DFT results

RPBE//r²SCAN+rVV10 gives the etch step (*O)SiF3 + HF(g) → *OH + SiF4(g) (HF breaking the last Si-O back bond; once the site has reacted with 1 HF) on α-quartz SiO2(0001) with 9.7 geminal silanols per nm² (1.44 nm² cell) (remark: not checked against measurements) an adsorption energy before reaction (negative if bound) of -0.15 eV, a reaction energy (from the separated reactants to the separated products) of -1.08 eV, a reaction energy (from the separated reactants to the adsorbed products, before desorption) of -0.50 eV and a desorption energy of the gaseous product of -0.58 eV.
RPBE//r²SCAN+rVV10 predicts that the etch step (*Si)(*SiF)2SiF + H2O(g) → (*Si)(*SiF)SiF(OH) + *SiHF (H2O breaking the Si-Si chain bond) on Si(110) surface with each topmost Si atom bonded to one F atom (cell area 1.25 nm²) (remark: not checked against measurements) has an adsorption energy before reaction (negative if bound) of 0.03 eV and a reaction energy (from the separated reactants to the product) of 0.66 eV.